Simulation summary

| crystal | space group | method | computed band gap at 300 K [eV] |
|---|---|---|---|
| Zn<sub>2</sub>GeS<sub>4</sub> | I-42m, tetragonal | HSE06's gap, shifted by Allen-Heine-Cardona theory (PBEsol) and a learned potential's expansion (of a structure that only it relaxed) | 3.32 |